First-principles data

Formula	Space group	System	Functional	Remark	Result
a-In–Ga–Zn–O with cation ratio In:Ga:Zn = 5:1:3	-	O atom (bonded to 2 In and 2 Zn; 2.99 Å from the defect) at an O vacancy (charge +2; the missing O was bonded to 3 In and 1 Zn; nearest metals Zn at 2.2 Å, In at 2.4 Å, In at 2.5 Å, In at 2.6 Å and In at 3.0 Å)	LAK on r2SCAN geometries	such values missed their lab check; a learned potential made the glass	¹⁷O quadrupole coupling C_Q (eQV_zz/h) -1.44 MHz
SiC	P63mc, No. 186	6H, uniaxial tensile stress along [2-1-10]	DFT-r2SCAN	-	E (small strain) 499 GPa